Simulation summary

## Fe2P-type Pt$_{2}$Ge, +0.75% uniaxial strain along [1-100]
PET-OMAD-S (machine-learned potential) results
E$_{strained}$ − E$_{unstrained}$: 0.276 meV/atom
axial stress under uniaxial loading (tensile positive): 0.693 GPa

## Ba$_{2}$HfO$_{4}$ in I4/mmm, tetragonal, -2% uniaxial strain along [001]
DFT (PBEsol) results
E$_{strained}$ − E$_{unstrained}$: 4.001 meV/atom
axial stress under uniaxial loading (tensile positive): -3.828 GPa

## cubic perovskite SrNbO3 in Pm-3m, -0.5% uniaxial strain along [110]
PET-OMAD-S (machine-learned potential) results
E$_{strained}$ − E$_{unstrained}$: 0.175 meV/atom
axial stress under uniaxial loading (tensile positive): -0.851 GPa

## beta-Sn$_{3}$N$_{4}$, +3% biaxial strain in the (0001) plane
r2SCAN+D3(BJ) results
E$_{strained}$ − E$_{unstrained}$: 21.87 meV/atom
mean biaxial stress (tension positive): 6.980 GPa

## InAlNSb in R3m, +3% shear strain between [0001] and [1-100]
PET-OMAD-S (machine-learned potential) results
E$_{strained}$ − E$_{unstrained}$: 1.527 meV/atom
τ: 0.740 GPa

## ScAlN2 in P4/mmm, +4.5% shear strain between [100] and [001]
SevenNet-0 (machine-learned potential) results
E$_{strained}$ − E$_{unstrained}$: 9.695 meV/atom
τ: 6.860 GPa

## Ag$_{2}$CuSn in Pmm2, orthorhombic, +1.6% biaxial strain in the (001) plane, other dimensions held
DFT (PBEsol) results
remark: doubtful
E$_{strained}$ − E$_{unstrained}$: 5.621 meV/atom

## SnF$_{2}$Br$_{2}$ in Cmmm, orthorhombic, +2.4% biaxial strain in the (010) plane
rVV10 results
E$_{strained}$ − E$_{unstrained}$: 10.32 meV/atom
mean biaxial stress (tension positive): 2.309 GPa

## TiMo$_{3}$N$_{4}$ in P$\bar{6}$m2, hexagonal, -1.6% uniaxial strain along [11-20]
MACE-MPA-0 (machine-learned potential) results
E$_{strained}$ − E$_{unstrained}$: 3.854 meV/atom
axial stress under uniaxial loading (tensile positive): -7.870 GPa

## Ba$_{2}$ZnN$_{2}$ in I4/mmm, tetragonal, -3% biaxial strain in the (100) plane
DFT (PBEsol) results
E$_{strained}$ − E$_{unstrained}$: 15.83 meV/atom
mean biaxial stress (tension positive): -3.844 GPa

## Ba$_{3}$Al$_{3}$SiGe$_{2}$ in R32, rhombohedral, +4.5% biaxial strain in the (0001) plane
DFT (PBE) results
remark: doubtful
E$_{strained}$ − E$_{unstrained}$: 35.75 meV/atom

## K$_{2}$NaScF$_{6}$ in P4/mmm, tetragonal, +1.6% biaxial strain in the (110) plane, other dimensions held
DFT (PBE) results
E$_{strained}$ − E$_{unstrained}$: 1.667 meV/atom
mean biaxial stress (tension positive): 1.496 GPa

## RbAuC$_{2}$N$_{2}$ in R$\bar{3}$, rhombohedral, -1.6% biaxial strain in the (0001) plane
PET-OMat-S (machine-learned potential) results
E$_{strained}$ − E$_{unstrained}$: 0.326 meV/atom
mean biaxial stress (tension positive): -0.125 GPa

## AlBN$_{2}$ in P3m1, trigonal, -0.8% biaxial strain in the (0001) plane
DFT (PBEsol) results
E$_{strained}$ − E$_{unstrained}$: 1.903 meV/atom
mean biaxial stress (tension positive): -4.600 GPa

## Ba$_{2}$HfPbO$_{6}$ in P4/mmm, tetragonal, +4.5% uniaxial strain along [100], other dimensions held
SevenNet-l3i5 (machine-learned potential) results
E$_{strained}$ − E$_{unstrained}$: 21.12 meV/atom
axial stress under uniaxial loading (tensile positive): 8.944 GPa

## ZrSnS$_{4}$ in P3m1, trigonal, +3% shear strain between [1-100] and [0001]
DFT-LDA results
E$_{strained}$ − E$_{unstrained}$: 0.522 meV/atom
τ: 0.251 GPa